Simulation summary

iron zirconium fluoride FeZrF6 [P-1] by r2SCAN+U → net magnetization 0.00 μB/atom
titanium tungsten phosphide TiWP2 [P-3m1] by DFT-r2SCAN → net magnetization 0.00 μB/atom
F2 Fe1 Li1 O1 [C2/c] by r2SCAN+U → net magnetization 0.00 μB/atom
Ti2Co5SiB2 [P4/mbm] by DFT-r2SCAN → net magnetization 0.25 μB/atom
NbNi intermetallic [Cmcm] by DFT-r2SCAN → net magnetization 0.00 μB/atom
ScMn2 intermetallic [Cmcm] by DFT-r2SCAN → net magnetization 0.02 μB/atom
rubidium calcium trifluoride (RbCaF3) [Pm-3m] by r2SCAN+rVV10 → net magnetization 0.00 μB/atom
sodium aluminum telluride NaAlTe2 [I4/mcm] by r2SCAN+rVV10 → net magnetization 0.00 μB/atom
barium copper oxide Ba2Cu2O3 [C2/m] by DFT-r2SCAN → net magnetization 0.00 μB/atom
tin vanadium oxide SnVO4 [P-1] by r2SCAN+U (remark: the magnetic order is undecided) → net magnetization 0.17 μB/atom
ZrSnSb [P4/nmm] by DFT-r2SCAN → net magnetization 0.00 μB/atom
caesium chlorate (CsClO3) [R3m] by DFT-r2SCAN → net magnetization 0.00 μB/atom
thallium uranium oxide TlUO3 [Pm-3m] by DFT-r2SCAN → net magnetization 0.00 μB/atom
NiAuSn intermetallic [P63/mmc] by DFT-r2SCAN → net magnetization 0.00 μB/atom
yttrium zirconium oxide Y4Zr3O12 [P-1] by DFT-r2SCAN → net magnetization 0.00 μB/atom
Nb6PdPt intermetallic [Pm-3] by DFT-PBEsol → net magnetization 0.00 μB/atom
hexagonal copper(II) sulphide by r2SCAN+rVV10 → net magnetization 0.00 μB/atom
Rh3In2Sn2 [R-3m] by DFT-r2SCAN → net magnetization 0.00 μB/atom
C15 HfW2 [Fd-3m] by DFT-r2SCAN → net magnetization 0.00 μB/atom
calcium vanadium oxide CaV4O9 [P4/n] by DFT-HSE06 → net magnetization 0.00 μB/atom
sodium copper sulfide NaCuS2 [Pnnm] by DFT-r2SCAN → net magnetization 0.00 μB/atom
Ca1 Cu3 Ge4 O12 [Im-3] by r2SCAN+U+rVV10 → net magnetization 0.15 μB/atom
Ca2SnSe4 [Cmmm] by r2SCAN+rVV10 → net magnetization 0.00 μB/atom
dicalcium lead tetraoxide (Ca2PbO4) [Pbam] by DFT-r2SCAN → net magnetization 0.00 μB/atom